Formula  Method  Remark  Result
Sb(0001) contact on GeS(100)  r2SCAN+rVV10 with HSE06 band edges  this method failed a lab check: a barrier's change between two metals on one substrate  n-type Schottky barrier height 0.81 eV; p-type Schottky barrier height 0.87 eV
ScAl3(110) contact on InGaP2(100) [zincblende (110)]  r2SCAN+rVV10 with HSE06 band edges  this method failed a lab check: a barrier's change between two metals on one substrate  n-type Schottky barrier height 1.01 eV; p-type Schottky barrier height 0.77 eV
Cd(0001)/SrHfO3(001)  r2SCAN+rVV10 with HSE06 band edges  -  n-type Schottky barrier height 2.03 eV
TiNi2Ga/β-Ga2O3(001) Schottky contact  r2SCAN with HSE06 band edges  this method failed its lab check  n-type Schottky barrier height 0.05 eV; p-type Schottky barrier height 4.14 eV